{"formula": "B2 RuTi", "sg": "Pm3̄m, No. 221", "xc": "DFT (PBEsol)", "DOS near EF (about ±0.2 eV) [states/eV per atom]": 0.253, "avg. Fermi velocity vF [10⁵ m/s]": 7.347, "Voigt–Reuss–Hill shear modulus [GPa]": 116.6, "Young's modulus (Voigt–Reuss–Hill average) [GPa]": 300.1, "elastic stiffness c11 [GPa]": 449.9, "elastic stiffness c12 [GPa]": 126.3}